Compound & Symmetry & Case & lab value & Theory & Remark & Result \\
\hline
Sn$_2$Ge$_4$SeTe$_5$ & No. 156 & - & - & rev-vdW-DF2 & - & volume 29.8 Å³/atom \\
Si$_3$Te$_4$ & No. 166 & - & - & DFT (LDA) & doubtful & density of states within about 0.2 eV of the Fermi level 0.512 states/eV per atom \\
In$_6$N$_5$As & No. 157 & - & - & DFT (LDA) & - & volume 16.9 Å³/atom \\
SnGeSe$_4$ & No. 5 & ε_[100] = -1%, uniaxial & - & DFT-HSE06 & without LO-TO splitting & highest zone-center phonon 290 cm-1 \\
BaAl$_2$Te$_4$ & No. 97 & - & - & DFT-PBEsol & - & theoretical band gap 1.39 eV \\
Sn$_4$SiGe$_3$ & No. 160 & - & - & DFT (LDA) & - & lowest optical phonon at the zone centre (negative if imaginary) 34.49 cm⁻¹ \\
Ca6SeSTe4 & C2/m & - & - & DFT-r2SCAN & - & theoretical band gap 1.87 eV \\
MoCo & P4/mmm & +2% biaxial strain in the (001) plane & - & DFT-PBEsol & - & density of states within about 0.2 eV of the Fermi level 0.777 states/eV per atom; mean Fermi velocity 4.434 10⁵ m/s; energy relative to the unstrained cell 14.04 meV/atom; mean in-plane stress, positive in tension 8.855 GPa \\
calcium indium oxide (CaIn$_2$O$_4$) & No. 63 & +1.5% equibiaxial strain in (100) & unstrained CaIn2O4 (Pnma): band gap = 3.2 eV (powder, approximate, RuO2-loaded photocatalyst) & r2SCANh & - & theoretical smallest direct gap 3.165 eV; energy relative to the unstrained cell 5.883 meV/atom; mean in-plane stress, positive in tension 4.926 GPa \\
platinum monoboride (PtB) & No. 139 & - & - & DFT-PBEsol & without LO-TO splitting & highest zone-center phonon 965 cm-1 \\
Ta$_4$CoSi & No. 97 & under uniaxial strain of +1.6% in the [110] direction, other dimensions fixed & - & DFT-PBEsol & - & density of states within about 0.2 eV of the Fermi level 0.911 states/eV per atom; energy relative to the unstrained cell 4.809 meV/atom; uniaxial stress, positive in tension 6.020 GPa \\
AuRhF4 & Cmmm & - & - & r2SCAN+D3(BJ) & doubtful & hole mass (harmonic mean over directions) 2.177 m_e \\